K3F2Br [Immm], (100) surface, 6.4 Å film
functional: HSEsol
IP: 5.4 eV

SiP [R-3m], sheet, 2 layers
functional: vdW-DF2
IP: 5.6 eV

tetragonal MgC2(1 0 0) slab [P42/mnm, no. 136], 15.7 Å thick layer
functional: r2SCAN+rVV10
IP: 6.5 eV

monoclinic CuF3 [C2/m, no. 12], two-dimensional structure, 1 monolayer
functional: r2SCAN+D3(BJ)
IP: 10.2 eV

trigonal Y2SSeH2(11-20) slab [P-3m1, no. 164], 3.8 Å thick layer
functional: WC
IP: 5.7 eV

trigonal HgCdMg2Te4(11-20) slab [P3m1, no. 156], 4.6 Å thick layer
functional: vdW-DF2
IP: 5.6 eV

IrSiTe [P21/c], (100) surface, 11.5 Å film
functional: r2SCAN
IP: 5.3 eV

monoclinic Ba2SiO4(0 1 0) slab [P21/m, no. 11], 14.2 Å thick layer
functional: PBEsol
IP: 5.4 eV